Computed values

We ran r²SCAN on the hydrogen interstitial adjacent to a potassium dopant on a tin site in romarchite (SnO) (charge 0) and found that its Bader charge on a single Sn atom at 4.8 Å from the defect centre is 1.31 e, its Bader charge on a single Sn atom at 5.3 Å from the defect centre is 1.31 e and its Bader charge on a single O atom at 5.6 Å from the defect centre is -1.31 e.
When an Sn atom inserted into amorphous ZrB$_{2}$ (relaxed from the largest voids, mean over sites) is calculated with r²SCAN (remark: a learned potential made the glass), the net atomic charge of Sn from Bader analysis, saddle point of the easiest hop is -0.20 e, the Bader atomic volume of Sn at the saddle point of the lowest-barrier jump is 21.7 Å³, the magnetic moment on Sn at the transition state for the lowest-energy-barrier hop is 0 μB and the Sn nearest-neighbor distance in the transition state of the easiest hop is 2.22 angstrom.
When a tin dopant on a titanium site in TiC (Fm-3m, no. 225) is calculated with r²SCAN, the Sn Bader charge is 1.84 e, the local magnetic moment on Sn is 0 μB and the nearest Sn–C separation is 2.24 angstrom.